Computed values

| formula | symmetry | case | theory | result |
|---|---|---|---|---|
| MgGa₁₂ intermetallic | Im3̄ | neutral interstitial H, 26-atom cell | HISS | density of states within about 0.4 eV of the Fermi level 0.315 states/eV per atom |
| CaNb₂Pt₂ intermetallic | Fmmm | - | GGA-PBEsol | density of states within about 0.4 eV of the Fermi level 1.077 states/eV per atom; shear modulus (Hill average) 11.52 GPa; Young's modulus (Hill average) 33.56 GPa; Poisson's ratio (Hill average) 0.456; longitudinal speed of sound in a polycrystal 3.764 km/s; transverse speed of sound in a polycrystal 1.068 km/s |
| magnesium palladium hydride Mg₂PdH₄ | I4/mmm | - | SCAN | density of states within about 0.4 eV of the Fermi level 0.096 states/eV per atom |
| calcium scandium palladium germanide Ca₂ScPd₄Ge₃ | P4̄m2 | - | r²SCAN-L | density of states within about 0.4 eV of the Fermi level 0.577 states/eV per atom |
| tantalum niobium iron boride TaNbFe₂B₂ | Amm2 | - | OFR2 | density of states within about 0.4 eV of the Fermi level 0.373 states/eV per atom; spin polarisation near the Fermi level -6.69 %; largest spin moment on one atom 2.233 μB |
| Mo₂As₃P | P1 | - | HSE | density of states within about 0.4 eV of the Fermi level 0.137 states/eV per atom |
| MgSc₂Al₉ intermetallic | P4/mmm | neutral Al-on-Sc antisite, 48-atom cell | rVV10 | density of states within about 0.4 eV of the Fermi level 0.384 states/eV per atom |
| niobium silicide Nb₅Si₃ | Fmmm | - | DFT-LDA | density of states within about 0.4 eV of the Fermi level 0.434 states/eV per atom |